Computed values

crystal  symmetry  method  magnetic moment [μB/atom]
Heusler ScPd2In  Fm-3m  DFT-r2SCAN  0.0
Ta5Ga3  I4/mcm  DFT-r2SCAN  0.0
η-carbide Nb3Cr3C  -  DFT-PBEsol  0.0
trigonal RuRh  #164  DFT-r2SCAN  0.0